Formula	System	Theory	Remark	Oxygen-17 quadrupolar coupling C_Q [MHz]	EFG asymmetry parameter η
amorphous InGaZnO4 (cooled at 3 K/ps)	O atom (bonded to 1 In and 2 Ga; 2.90 Å from the defect) at interstitial H (charge +1; as a hydroxyl; nearest metals In at 2.5 Å, In at 2.7 Å, In at 2.7 Å, Zn at 2.7 Å and Ga at 2.7 Å)	r2SCAN	such values missed their lab check; a learned potential made the glass	4.81	0.41